Calculated properties

compound; case; method; smallest bond length between C of the adsorbate and Rh of the surface [angstrom]; smallest bond length between O of the adsorbate and Al of the surface [angstrom]; smallest bond length between H of the adsorbate and Rh of the surface [angstrom]; longest carbon-carbon bond length in the adsorbate [angstrom]; max. Rh-O bond length (adsorbate) [angstrom]; max. C-O bond length (adsorbate) [angstrom]
Rh(C5H7O2)3 adsorbed on Al-modified Rh(211) (5.6 Al adatoms per nm²); 1.78 nm² cell, acac: acetylacetonate; rev-vdW-DF2; 2.15; 1.83; 2.00; 1.51; 2.09; 1.44